(100)-oriented AuCuAl4 surface in #97, film 12.3 angstroms in thickness / PBEsol / mean distance to the nearest neighbour 2.543 Å / distance between the film's outermost nuclei 10.61 Å / shortest distance between two atoms 2.486 Å
Hf4C3N in #166 / rSCAN / density of states within about 0.4 eV of the Fermi level 0.129 states/eV per atom
ordered Ge0.5Si0.5O2 in #20, Bi at the Ge position, substitution level 1/4 / PBEsol / net spin moment of the cell 1 μB / largest spin moment on one atom 0.234 μB
BeOs2Si in #225 / PBEsol / formation energy -0.33 eV per atom
CsCl-type KCl / HSE06@PBE / computed band gap 6.09 eV; vs lab value: KCl (rock salt, Fm-3m): band gap 8.7 eV (mostly low-temperature values)
AlInGa2Zn2O8 in #6 / MACE-MPA-0 (machine-learned potential) / formation energy -1.99 eV per atom
TiCoNiSi6 in #156, Fe at the Co position, substitution level 1/4 / r2SCAN / density of states within about 0.4 eV of the Fermi level 0.274 states/eV per atom
ZrTiSnSiO8 in I-4m2 / HSEsol / computed band gap 4.01 eV
TiMoN2 in P-3m1, (10-10) surface, 7.4 Å film / PBEsol / surface energy 2.30 J/m²
ordered ZnS0.75Se0.25 in #156, neutral S-site vacancy (site 1 of 3), 32-atom host supercell, chemical potentials taken from the elemental phases / PBEsol / formation energy 3.90 eV
SnSi4C5 in R3m, Ga substituting for Si (site 4 of 4), 1 in 16 / PET-OMat-S (machine-learned potential) / substitution energy 1.89 eV
(10-11)-oriented Ga2Se3 surface in #167, film 8.0 angstroms in thickness / PBEsol / mean distance to the nearest neighbour 2.477 Å / distance between the film's outermost nuclei 6.410 Å / shortest distance between two atoms 2.453 Å
BaSrAu10 in P6/mmm / r2SCAN (remark: doubtful: it includes the strain energy of another functional's geometry) / formation energy -0.46 eV per atom
layered LiTiO2, neutral O-site vacancy, periodic cell with 28 atoms / AM05 / density of states within about 0.4 eV of the Fermi level 0.385 states/eV per atom
(11-20)-oriented TiSiC2 surface in #156, film 9.7 angstroms in thickness / MS2 / electron affinity 3.14 eV
ordered W0.5Mo0.5S2 in #187, Sb at the Mo position, substitution level 1/4 / r2SCAN (remark: doubtful: it includes the strain energy of another functional's geometry) / substitution energy 5.72 eV